Simulation summary

Formula & System & Method & Remark & BDE(0 K) [eV] \\
\hline
the gas-phase dissociation GaOCl → GaO + Cl & - & ωB97M-V//ωB97X-D3(BJ) & not checked against measurements & 3.61 \\
gas-phase dissociation Me2SO → CH3S(O)CH2 + H & parent molecule: dimethyl sulfoxide & ωB97M-V//ωB97X-D3(BJ) & not checked against measurements & 4.32 \\
vapor-phase elimination of atomic O from VOCl$_{2}$ to give VCl$_{2}$ & - & PBE0-D3(BJ)//ωB97X-D3(BJ) & not checked against measurements & 5.51 \\
vapor-phase elimination of atomic Cl from La(SiH$_{3}$)Cl$_{2}$ to give La(SiH$_{3}$)Cl & - & r²SCAN-D4//ωB97X-D3(BJ) & not checked against measurements & 5.26 \\
gas-phase dissociation Si2H5(NiPr2) → SiH3SiH2NCH(CH3)2 + iPr & parent molecule: (diisopropylamino)disilane & ωB97M-V//ωB97X-D3(BJ) & not checked against measurements & 3.42 \\
the gas-phase dissociation IrH2Cl2 → IrHCl2 + H & - & CCSD(T)//ωB97X-D3(BJ) & not checked against measurements & 2.73 \\
the gas-phase dissociation Ru(allyl)Br(CO) → Ru(allyl)Br + CO & - & PBE0-D3(BJ)//ωB97X-D3(BJ) & not checked against measurements & 2.11 \\
the gas-phase dissociation Cu(acac)(NH3) → Cu(NH3) + acac & acac: acetylacetonato & B2GP-PLYP-D3(BJ)//ωB97X-D3(BJ) & not checked against measurements & 4.24 \\
the gas-phase dissociation GaCl3(C2H4) → GaCl3 + C2H4 & - & PBE0-D3(BJ)//ωB97X-D3(BJ) & not checked against measurements & 0.48 \\
gas-phase dissociation PCl2(NHMe) → PCl2 + NHMe & - & CCSD(T)//ωB97X-D3(BJ) & not checked against measurements & 3.34 \\
gas-phase dissociation F2 → F + F & parent molecule: fluorine & r²SCAN-D4//ωB97X-D3(BJ) & not checked against measurements & 1.60 \\
gas-phase dissociation Sn(NHMe)(NEtMe) → Sn(NEtMe) + NHMe & - & ωB97M-V//ωB97X-D3(BJ) & not checked against measurements & 2.89 \\
the gas-phase dissociation nBu → 1-C4H8 + H & parent molecule: butyl radical & r²SCAN-D4//ωB97X-D3(BJ) & not checked against measurements & 1.60 \\
the gas-phase dissociation SeCl(SMe) → SeCl + SMe & - & PBE0-D3(BJ)//ωB97X-D3(BJ) & not checked against measurements & 2.47 \\
the gas-phase dissociation MoO(NH2)2 → Mo(NH2)2 + O & - & B2GP-PLYP-D3(BJ)//ωB97X-D3(BJ) & not checked against measurements; a ground state's spin is unsure & 6.81 \\
the gas-phase dissociation RhOF → RhO + F & - & B2GP-PLYP-D3(BJ)//ωB97X-D3(BJ) & not checked against measurements & 3.97 \\
bond scission in a free ZrCl$_{3}$(OAc) molecule to form ZrCl$_{3}$ and OAc & - & B2GP-PLYP-D3(BJ)//ωB97X-D3(BJ) & not checked against measurements & 5.37 \\
gas-phase dissociation CoCl2(NHMe2) → CoCl2 + HNMe2 & - & B2GP-PLYP-D3(BJ)//ωB97X-D3(BJ) & not checked against measurements & 1.35 \\
gas-phase dissociation SnHMe2 → SnMe2 + H & - & CCSD(T)//ωB97X-D3(BJ) & not checked against measurements & 1.92 \\
gas-phase dissociation GaMe(vinyl) → GaMe + C2H3 & - & B2GP-PLYP-D3(BJ)//ωB97X-D3(BJ) & not checked against measurements & 1.80 \\
gas-phase dissociation aniline → Ph + NH2 & - & B2GP-PLYP-D3(BJ)//ωB97X-D3(BJ) & not checked against measurements & 4.41 \\
vapor-phase elimination of atomic Cl from MgCl(NH$_{2}$) to give Mg(NH$_{2}$) & - & ωB97M-V//ωB97X-D3(BJ) & not checked against measurements & 4.94 \\
gas-phase dissociation WCp(CO)2(NO) → WCp(CO)(NO) + CO & - & r²SCAN-D4//ωB97X-D3(BJ) & not checked against measurements; a ground state's spin is unsure & 2.91 \\
vapor-phase elimination of atomic Cl from GeCl(NH$_{2}$) to give Ge(NH$_{2}$) & - & B2GP-PLYP-D3(BJ)//ωB97X-D3(BJ) & not checked against measurements & 4.15 \\